DFT results

| Crystal | System | Method | Remark | Quadrupole coupling C_Q of ¹¹⁵In [MHz] | Field-gradient asymmetry η |
|---|---|---|---|---|---|
| a-InGaZnO₄ obtained at a quenching rate of 270 K ps⁻¹ | In atom (bonded to 6 O; 3.75 Å from the defect) at an O vacancy (charge 0; the missing O was bonded to 2 In and 1 Ga; nearest metals In at 1.7 Å, In at 2.1 Å, Ga at 2.4 Å, Ga at 3.1 Å and Ga at 3.4 Å) | r2SCAN | such values missed their lab check, which had only other elements; a learned potential made the glass; the structure isn't a minimum in HSE06 | 111 | 0.60 |